DFT results

cubic boron phosphide, interstitial argon atom (Ar_i) by r2SCAN with HSE06 band edges (remark: the carriers may be the host's own; a lower state may be missing) => transition level above valence band (+1/0) 0.86 eV, transition level below conduction band (+1/0) 1.10 eV
cubic Dy2O3, Co on Dy's site, on the 8a site with 6 O neighbours at a mean 2.28 Å by DD-RSH-CAM (remark: less sure for a partly filled d or f shell; the host's gap may be too wide; this method missed its lab check) => transition level above valence band (0/-1) 3.10 eV, transition level below conduction band (0/-1) 3.62 eV
rock salt magnesium oxide, sodium at the magnesium position complexed with titanium at the magnesium position (Na_Mg–Ti_Mg), most stable configuration of each charge state by DD-r2SCAN (remark: not checked against measurements) => transition level above valence band (+1/0) 4.27 eV, pressure coefficient of the transition level's height above the valence band (+1/0) 5 meV/GPa, pressure coefficient of the transition level's depth below the conduction band (+1/0) 60 meV/GPa
hexagonal gallium nitride, iron at the gallium position complexed with a nitrogen interstitial (Fe_Ga–N_i), μ_tot(q = +1) = 3 μB, μ_tot(q = 0) = 4 μB, q = +1 in a metastable atomic configuration by DD-r2SCAN (remark: may be a broken-symmetry spin state) => transition level above valence band (+1/0) 1.85 eV, transition level below conduction band (+1/0) 1.84 eV
monoclinic hafnia (P2_1/c, No. 14), iron at the hafnium position (Fe_Hf) by r2SCAN with HSE06 band edges (remark: less sure for a partly filled d or f shell; the host's gap may be too narrow; this method missed its lab check) => transition level above valence band (-1/-2) 3.69 eV, transition level below conduction band (-1/-2) 1.99 eV
α-quartz silica, aluminum at the silicon position complexed with zirconium at the silicon position (Al_Si–Zr_Si), most stable configuration of each charge state by DD-r2SCAN (remark: the pair may not be bound; not checked against measurements) => transition level above valence band (0/-1) 3.39 eV, pressure coefficient of the transition level's height above the valence band (0/-1) 29 meV/GPa, pressure coefficient of the transition level's depth below the conduction band (0/-1) 100 meV/GPa
cubic zinc sulphide, interstitial titanium atom (Ti_i) by r2SCAN with HSE06 band edges (remark: a lower state may be missing; less sure for a partly filled d or f shell; the host's gap may be too narrow) => transition level above valence band (+2/+1) 1.78 eV, transition level below conduction band (+2/+1) 1.59 eV
YAl3N4 (Cm), Sr on Al's site, an ordered alloy, on the 2a site with 4 N neighbours at a mean 1.96 Å by r2SCAN with HSE06 band edges + a polaron self-interaction correction (remark: a lower state may be missing; may be too deep; the host's gap may be too narrow; this method missed its lab check) => transition level above valence band (0/-1) 0.67 eV, transition level below conduction band (0/-1) 3.04 eV
vacancy of Mo beside O on Te's site in free-standing monolayer 2H-MoTe2 by r2SCAN+rVV10 (remark: such values missed their lab check) => transition level above valence band (+1/0) 0.00 eV, transition level below conduction band (+1/0) 1.17 eV, transition level relative to the vacuum level (+1/0) -5.08 eV, transition level above valence band (0/-1) 0.66 eV, transition level below conduction band (0/-1) 0.51 eV, transition level relative to the vacuum level (0/-1) -4.41 eV
cubic InAl3As4 (P-43m, No. 215), interstitial carbon atom (C_i), ordered alloy by HSE06 (remark: a lower state may be missing; this method missed its lab check) => transition level above valence band (+1/0) 0.88 eV, transition level below conduction band (+1/0) 1.27 eV, transition level above valence band (0/-1) 1.39 eV, transition level below conduction band (0/-1) 0.76 eV
monoclinic IGZO (InGaZnO4) (P2/m, No. 10), tin at the gallium position complexed with an indium vacancy defect (Sn_Ga–Vac_In), ordered cation arrangement, at the In site with 6 O nearest neighbours, mean distance 2.19 Å, net magnetization 1 μB in charge state -1 and 0 μB in charge state -2 by r2SCAN (remark: the same atoms are lower as another defect; this method missed its lab check) => transition level above valence band (-1/-2) 0.46 eV, transition level below conduction band (-1/-2) 1.34 eV
alpha-molybdenum(VI) oxide (Pnma, No. 62), interstitial copper atom (Cu_i) by r2SCAN+rVV10 with HSE06 band edges (remark: a lower state may be missing; less sure for a partly filled d or f shell; may be too deep; the host's gap is unsure; only probably shallow) => transition level above valence band (+1/0) 3.15 eV, transition level below conduction band (+1/0) 0.10 eV